First-principles data

Crystal  Space group  Case  Method  Result
CeSn3  Pm-3m  -  WC  near-Fermi-level density of states (DOS, window half-width ≈ 0.2 eV) 1.329 states/eV per atom
GaO₂Sn  R3̄m, rhombohedral  at 7.5 GPa  PBE  near-Fermi-level density of states (DOS, window half-width ≈ 0.2 eV) 0.105 states/eV per atom
O₄RuTa  Cmmm, orthorhombic  -  PBE  near-Fermi-level density of states (DOS, window half-width ≈ 0.2 eV) 0.536 states/eV per atom; spin polarisation of the electronic states near the Fermi level -49.60 %; Hill shear modulus 75.80 GPa; polycrystalline Young's modulus (Hill) 204.8 GPa; largest local magnetic moment (spin contribution) 0.597 Bohr magnetons; Poisson's ratio (Voigt–Reuss–Hill average) 0.351
Co₅Ge₂Si₃  P4/mmm, tetragonal  -  PBEsol  near-Fermi-level density of states (DOS, window half-width ≈ 0.2 eV) 0.626 states/eV per atom; spin polarisation of the electronic states near the Fermi level -25.58 %; largest local magnetic moment (spin contribution) 0.560 Bohr magnetons